DFT results

When Cs₃BaBiZrTe₃ in P2₁/c (temperature: 300) is calculated with Boltzmann equation in r2SCAN, the directionally averaged lattice thermal conductivity κL at 300 K from the r2SCAN phonon BTE is 0.20 W/m-K, the smallest eigenvalue of the κL tensor at 300 K (r2SCAN-BTE) is 0.17 W/m-K, the κph anisotropy ratio (max/min, 300 K, r2SCAN-BTE) is 1.30, the mean phonon Γ/ω (r2SCAN, 300 K) is 4.7 % and the wave-like tunneling fraction of the lattice thermal conductivity at 300 K calculated with r2SCAN is 53 %.